- native copper oxide, modeled as Cu$_{2}$O(100) with 5.6 bridging OH groups per nm², versus amorphous SiO$_{2}$ with 4.1 OH groups per nm², initial uptake of MoCl5 after the inhibitor aniline (100 Pa; a layer with a one-molecule gap in each cell wherever it stays), 10 Pa precursor partial pressure: transition-state theory on rev-vdW-DF2//r2SCAN+rVV10 (no better than guessing on published processes) (remark: this method missed its lab check on sticking probabilities; first steps on ideal surfaces, not a film's selectivity; one patch of a glass that a learned potential made; the limits are for a further step that takes 1 s or no time; the slab has a lower form; this approach missed its lab check on selectivity; uptake on SiO2 may be too low; uptake on oxidised Cu is rough) lower bound of log10 of the oxidized-Cu-to-SiO$_{2}$ uptake-rate ratio at 250 °C -0.8, log10 of the oxidized-Cu/SiO$_{2}$ uptake rate ratio, upper limit, at 250 °C 2.0